DFT results

DFT (LDA) run on rhombohedral MgGeN2 (magnesium germanium nitride) [R3m] (remark: doubtful) finished: lowest optical phonon at the zone centre (negative if imaginary) = 164.2 cm⁻¹